Computed values

Within PET-OMat-S (machine-learned potential), HfZr₂CN₂(10-10) [P-3m1, trigonal] (film 8.4 angstroms in thickness) is found to have a surface energy of 2.53 J/m². Within PBEsol, a neutral S-on-Zn antisite (SZn) (next to 1 S and 3 Se) in ordered ZnS₀.₅Se₀.₅ [R3m, rhombohedral] (28 atoms/cell) is found to have an average outward breathing displacement of the defect's nearest neighbours of 0.107 Å and a maximum host-atom displacement of 0.307 Å.